* trirutile Li2GeF6, Sb-on-Ge substitution, defect formation energy minimized over growth conditions: r2SCAN with HSE06 band edges formation energy with the Fermi level at midgap 0.22 eV
* Ba2OTe (P4/nmm), F-on-O substitution, defect formation energy minimized over growth conditions: r2SCAN+rVV10 with HSE06 band edges (remark: further charges may be stable) formation energy with the Fermi level at midgap -1.35 eV
* Sn7Ti3O20 (Cmmm), Nb-on-Ti substitution, Wyckoff position 4l (0, 0.5, 0.3), growth limit with the lowest defect formation energy: r2SCAN with HSE06 band edges (remark: further charges may be stable) formation energy with the Fermi level at midgap -0.88 eV
* Ca3Al2Si3O12 (Ia-3d), Al on Si's site, in the growth that favours it most: r2SCAN with HSE06 band edges (remark: further charges may be stable) formation energy with the Fermi level at midgap -0.55 eV
* Hf2ON2 (I4/mmm), Fe-on-Hf substitution, defect formation energy minimized over growth conditions: r2SCAN with HSE06 band edges formation energy with the Fermi level at midgap 3.20 eV
* SiSeS (C2/m), Mn-on-Si substitution, defect formation energy minimized over growth conditions: r2SCAN+rVV10 with HSE06 band edges formation energy with the Fermi level at midgap 1.38 eV
* InNbO4 (C2/m), F on O's site, site 4i at 0.13 0 0.99, in the growth that favours it most: r2SCAN with HSE06 band edges (remark: further charges may be stable) formation energy with the Fermi level at midgap -0.56 eV
* ordered Mg0.5Cd0.5O (Cm), Pr-on-Cd substitution, 2a (0.51, 0, 0.51), allowed μi giving the lowest defect ΔHf: r2SCAN with HSE06 band edges (remark: further charges may be stable) formation energy with the Fermi level at midgap -0.43 eV
* ZrCaGeO5 (P-1), Al-on-Zr substitution, 1a (0, 0, 0), allowed μi giving the lowest defect ΔHf: r2SCAN with HSE06 band edges (remark: further charges may be stable) formation energy with the Fermi level at midgap 0.84 eV
* GaMgF5 (C2221), antisite Mg on the Ga sublattice, defect formation energy minimized over growth conditions: r2SCAN with HSE06 band edges (remark: further charges may be stable) formation energy with the Fermi level at midgap -0.04 eV
* HgCdO2 (R-3m), Cl on O's site, in equilibrium with the phases into which the crystal would decompose: r2SCAN with HSE06 band edges formation energy with the Fermi level at midgap 1.00 eV
* BiCuO2 (P21/m), Pb on Bi's site, in the growth that favours it most: r2SCAN+rVV10 with HSE06 band edges formation energy with the Fermi level at midgap 0.33 eV
* Mg2SiO4 (Cmc21), O monovacancy, 4a (0, 0.29, 0.64), allowed μi giving the lowest defect ΔHf: r2SCAN with HSE06 band edges (remark: further charges may be stable) formation energy with the Fermi level at midgap 1.29 eV
* Nb2O13Se4 (Pc), Ta-on-Nb substitution, 2a (0.35, 0.49, 0.89), allowed μi giving the lowest defect ΔHf: r2SCAN with HSE06 band edges formation energy with the Fermi level at midgap 0.19 eV
* Ba2Y2O5 (C2/m), La on Ba's site, in the growth that favours it most: r2SCAN with HSE06 band edges (remark: further charges may be stable) formation energy with the Fermi level at midgap -1.05 eV
* Ag2VO2(AsO4) (P-1), V on As's site, in the growth that favours it most: r2SCAN with HSE06 band edges (remark: further charges may be stable) formation energy with the Fermi level at midgap 0.23 eV
* monoclinic TaInO4, Cr-on-Ta substitution, defect formation energy minimized over growth conditions: r2SCAN with HSE06 band edges (remark: further charges may be stable) formation energy with the Fermi level at midgap 1.11 eV
* ScGa7N8 (Cm), Mg on Sc's site, in the growth that favours it most: r2SCAN with HSE06 band edges (remark: further charges may be stable) formation energy with the Fermi level at midgap -0.04 eV
* MoLiRbO4 (Cc), Rb interstitial, defect formation energy minimized over growth conditions: r2SCAN with HSE06 band edges (remark: further charges may be stable) formation energy with the Fermi level at midgap -0.67 eV
* HfBaN2 (P4/nmm), Ba interstitial, defect formation energy minimized over growth conditions: r2SCAN with HSE06 band edges (remark: further charges may be stable) formation energy with the Fermi level at midgap 2.19 eV
* Ga3Sr3SbSi2O14 (P321), Mn-on-Ga substitution, defect formation energy minimized over growth conditions: r2SCAN with HSE06 band edges (remark: further charges may be stable) formation energy with the Fermi level at midgap 0.31 eV
* SrBa2O3 (Immm), antisite Ba on the Sr sublattice, defect formation energy minimized over growth conditions: r2SCAN with HSE06 band edges formation energy with the Fermi level at midgap -0.06 eV
* C32H28F6N8O4Zn (P-1), Cl-on-F substitution, 2i site at (0.5, 1.0, 0.66), in equilibrium with the host's decomposition products: r2SCAN+rVV10 with HSE06 band edges formation energy with the Fermi level at midgap 0.68 eV
* spurrite Ca5Si2O11C, Al-on-Si substitution, crystallographic site 4e at (0.44, 0.22, 0.37), synthesis conditions most favoring the defect: r2SCAN with HSE06 band edges (remark: further charges may be stable) formation energy with the Fermi level at midgap -0.49 eV
* SbO2F (Cc), antisite F on the O sublattice, lattice site 4a (0.07 0.08 0.75), host decomposition products as atomic reservoirs: r2SCAN with HSE06 band edges (remark: further charges may be stable) formation energy with the Fermi level at midgap -0.51 eV
* GaBi25O39 (P1), antisite Bi on the Ga sublattice, defect formation energy minimized over growth conditions: r2SCAN with HSE06 band edges (remark: further charges may be stable) formation energy with the Fermi level at midgap 1.16 eV
* Hf3Ba4O10 (I4/mmm), H interstitial, defect formation energy minimized over growth conditions: r2SCAN with HSE06 band edges formation energy with the Fermi level at midgap 0.83 eV
* Cd3SiO5 (P4/nmm), As-on-Si substitution, defect formation energy minimized over growth conditions: r2SCAN with HSE06 band edges formation energy with the Fermi level at midgap -0.87 eV
* GaZnON (Pca21), antisite O on the N sublattice, reservoirs: phases into which the host would decompose: r2SCAN with HSE06 band edges formation energy with the Fermi level at midgap -0.69 eV
* LiNb3O8 (Cmcm), W on Nb's site, site 8f at 0 0.13 0.56, in the growth that favours it most: r2SCAN with HSE06 band edges (remark: further charges may be stable) formation energy with the Fermi level at midgap -1.23 eV
* Ba2Ga6O11 (Pnnm), Sn on Ga's site, site 2c at 0 0.5 0, in the growth that favours it most: r2SCAN with HSE06 band edges (remark: further charges may be stable) formation energy with the Fermi level at midgap -0.69 eV
* BGO (Bi4Ge3O12), Pb-on-Bi substitution, defect formation energy minimized over growth conditions: r2SCAN with HSE06 band edges formation energy with the Fermi level at midgap -0.02 eV